{"formula": "MgPb2SSe2", "sg": "P3m1", "xc": "PET-OMat-S (machine-learned potential)", "shear modulus (Hill average) [GPa]": 25.15, "Young's modulus (Hill average) [GPa]": 64.48, "elastic constant C11 [GPa]": 75.81, "elastic constant C12 [GPa]": 33.43, "elastic constant C13 [GPa]": 36.31, "elastic constant C33 [GPa]": 80.53}
{"formula": "W2Co3Ni3", "sg": "R32, no. 155", "xc": "EAM (force field)", "elastic constant C11 [GPa]": 232.4, "elastic constant C12 [GPa]": 182.0, "elastic constant C13 [GPa]": 133.2, "elastic constant C33 [GPa]": 252.7, "elastic constant C44 [GPa]": 41.28}